Within HSE06@PBE, a sheet of BiSbTe3 (space group R3m) (2 layers) (remark: doubtful) is found to have an ionization potential of 4.8 eV.
Within optB88-vdW, the (10-10) surface of LiSbTe2 (space group P-3m1) (11.1 Å film) is found to have an ionization potential of 5.2 eV.
Within PBE+D3(BJ), the (010) surface of Al3BP4 (space group Cm) (9.3 Å film) is found to have an ionization potential of 5.4 eV.
The (11-20) surface of CuInSSe (space group R3m) (8.0 Å film) was studied in RPBE, where its ionization potential equals 4.4 eV.
The (010) face of Au1 Br3 Rb1 (space group C2/m, no. 12) (d_slab = 11.2 Å) was studied in PBEsol+D3, where its ionization potential equals 6.1 eV.
Within PBE+D3(BJ), a 2D form of Bi1 Sb3 Se1 Te5 (space group Cm, no. 8) (1L) is found to have an ionization potential of 5.0 eV.
Within optB86b-vdW, a 2D form of Bi3 Sb3 Se4 Te5 (remark: doubtful) is found to have an ionization potential of 5.3 eV.
Within vdW-DF-cx, a 2D form of Bi1 Br6 Sb1 (space group C2, no. 5) (number of layers: 2) is found to have an ionization potential of 6.8 eV.